DFT results

Mg₃Pb₄S₇ (No. 166) by PET-MAD-S 1.6 (machine-learned potential) -> heat of formation -1.07 eV per atom
Ta₇Ni (No. 139) by MACE-MPA-0 (machine-learned potential) -> heat of formation 0.01 eV per atom
Cs₂Cu₂ZrTe₄ (No. 5) by r2SCAN -> heat of formation -0.80 eV per atom
TlAu₂Sb (No. 123) by HSE06 (remark: doubtful: it includes the strain energy of another functional's geometry) -> heat of formation 0.04 eV per atom
Sr3Ag2Zn2As4 (P-3m1) by PET-OMAD-S (machine-learned potential) -> heat of formation -0.71 eV per atom
FePtF6 (P-31c) by PBEsol -> heat of formation -1.60 eV per atom
BAl₃AsSb₃ (No. 156) by SCAN+rVV10 -> heat of formation 0.16 eV per atom
NbRu₂Mg (No. 225) by HSE06 -> heat of formation -0.43 eV per atom
AlAgF₆ (No. 148) by r2SCAN (remark: doubtful: a missing or small moment may come from starting with too little spin, or none) -> heat of formation -2.39 eV per atom
C3H5AuFAs (P21/m) by r²SCAN+D4+SOC -> heat of formation 0.00 eV per atom
In₂Al₅As₄Bi₃ (No. 160) by N12 (remark: doubtful: it includes the strain energy of another functional's geometry) -> heat of formation 0.01 eV per atom
AuScSe₂ (No. 156) by PET-OMAD-S+D3(BJ) (machine-learned potential) -> heat of formation -0.88 eV per atom
Pt₇Ge₃Si (No. 187) by PBEsol -> heat of formation -0.33 eV per atom
CrPt₄Zn (No. 123) by SOGGA11 (remark: not the ground state) -> heat of formation -0.33 eV per atom
NiAg₂Cu₅ (No. 47) by r2SCAN -> heat of formation 0.14 eV per atom
Ag₃PTe₄ (No. 215) by PBEsol -> heat of formation 0.11 eV per atom
Sr₂Ca₂Sb₂S (No. 139) by MACE-MPA-0 (machine-learned potential) -> heat of formation -1.34 eV per atom
La₂GaAl₂Sn (No. 187) by PET-MAD-S 1.6 (machine-learned potential) -> heat of formation -0.68 eV per atom
Pb₃ZnHg₂Te₆ (No. 65) by r2SCAN -> heat of formation -0.26 eV per atom
Bi₂Si₂O₇ (No. 12) by LDA (remark: doubtful: it includes the strain energy of another functional's geometry) -> heat of formation -2.35 eV per atom
SiCoGe (No. 62) by PBEsol -> heat of formation -0.19 eV per atom
CrCo₈ (No. 139) by PBEsol (remark: doubtful) -> heat of formation 0.03 eV per atom
HfPdCu (No. 107) by BEEF-vdW -> heat of formation -0.51 eV per atom
Al₂In₄N₃As₃ (No. 38) by HSE06+D3(BJ) (remark: doubtful: it includes the strain energy of another functional's geometry) -> heat of formation 0.12 eV per atom